First-principles data

optB88-vdW//rev-vdW-DF2 gives MoO(EtCp) adsorbed on Mo(110) (remark: the same calculation in rev-vdW-DF2 missed its lab check) a ΔE<sub>f</sub> [Mo(s), CH<sub>4</sub>(g), H<sub>2</sub>O(g), H<sub>2</sub>(g) reference] of 3.74 eV.
r²SCAN+rVV10//rev-vdW-DF2 gives CH<sub>2</sub>C(CH)OH adsorbed on the Cu(111) surface (remark: the same calculation in rev-vdW-DF2 missed its lab check) a ΔE<sub>f</sub> (vs. CH<sub>4</sub>(g), H<sub>2</sub>O(g), H<sub>2</sub>(g)) of 4.31 eV.
DD-PBE0 gives the nitrogen-on-oxygen substitutional defect in InGaZnO<sub>4</sub> (amorphous) (at an O site originally bonded to Ga at 1.88 Å, Ga at 1.96 Å, Zn at 2.08 Å, In at 2.28 Å, Fermi level at the conduction band minimum, against ½N2 and ½O2) (remark: a learned potential made the glass; not checked against measurements, and a related check on crystals missed; one site in one model) an energy required to form the defect in charge state +1 of 5.66 eV and an energy required to form the defect in charge state -1 of 3.36 eV.
RPBE//rev-vdW-DF2 gives SiCH3 adsorbate on TaSi2(10-12), Si-terminated (remark: the same calculation in rev-vdW-DF2 missed its lab check) a ΔE<sub>f</sub> (vs. CH<sub>4</sub>(g), SiH<sub>4</sub>(g), H<sub>2</sub>(g)) of -0.04 eV.
r²SCAN+rVV10//rev-vdW-DF2 gives Ta((CH3)3CN)(N(CH3)2)2(NH3) adsorbed on N-terminated ε-TaN(10-11) (remark: the same calculation in rev-vdW-DF2 missed its lab check) a ΔE<sub>f</sub> [Ta(s), CH<sub>4</sub>(g), NH<sub>3</sub>(g), H<sub>2</sub>(g) reference] of 1.67 eV.
HISS gives a single N-for-O substitution in an amorphous oxide with cation composition In:Ga:Zn = 10:1:1 (at an O site originally bonded to In at 2.07 Å, In at 2.10 Å, In at 2.16 Å, Fermi level at the conduction band minimum, against ½N2 and ½O2) (remark: a learned potential made the glass; not checked against measurements, and a related check on crystals missed; one site in one model) an energy required to form the defect in charge state +1 of 5.83 eV and an energy required to form the defect in charge state -1 of 4.75 eV.
optB88-vdW//rev-vdW-DF2 gives adsorbed cyclo-C(CH<sub>2</sub>CH)CH(O)CHCHCHCH on the (10-11) surface of ruthenium (remark: the same calculation in rev-vdW-DF2 missed its lab check) a ΔE<sub>f</sub> (vs. CH<sub>4</sub>(g), H<sub>2</sub>O(g), H<sub>2</sub>(g)) of 6.00 eV.
optB88-vdW//rev-vdW-DF2 gives cyclo[CH(O)CHCHCHCH] adsorbed on Ir(211) (remark: the same calculation in rev-vdW-DF2 missed its lab check) a ΔE<sub>f</sub> (vs. H<sub>2</sub>O(g), CH<sub>4</sub>(g), H<sub>2</sub>(g)) of 3.89 eV.
optB88-vdW//rev-vdW-DF2 predicts that SiH2 adsorbed on Pt(111) (remark: the same calculation in rev-vdW-DF2 missed its lab check) has an energy of formation from SiH<sub>4</sub>(g) and H<sub>2</sub>(g) of -1.78 eV.
DD-PBE0 predicts that chlorine incorporated in place of oxygen in an amorphous In-Ga-O network (In-to-Ga ratio of 3 to 1) (at an O site originally bonded to Ga at 1.97 Å, In at 2.12 Å, In at 2.19 Å, In at 2.32 Å, Fermi level at the conduction band minimum, against ½Cl2 and ½O2) (remark: a learned potential made the glass; not checked against measurements; one site in one model) has an energy required to form the defect in charge state +1 of 2.14 eV.
optB88-vdW//rev-vdW-DF2 gives NH<sub>2</sub>NH adsorbed on a (111) rhodium surface already carrying 1.9 acetylacetonate groups per square nanometer (1.57 nm² cell, acac: acetylacetonate) (remark: the same calculation in rev-vdW-DF2 missed its lab check on clean surfaces) an energy of formation from NH<sub>3</sub>(g) and H<sub>2</sub>(g) of 0.38 eV.
HSE06 (relaxed in HSE06) gives an interstitial N2 molecule in amorphous In-Zn oxide (In:Zn = 1:1) (at a site beside a void where it rests at charge 0 as an N2 molecule, with N bonded to In at 2.34 Å, and N bonded to In at 2.52 Å, Fermi level at the conduction band minimum, against N2 gas) (remark: a learned potential made the glass; not checked against measurements; without dispersion; one site in one model) an energy required to form the defect in charge state 0 of 1.96 eV.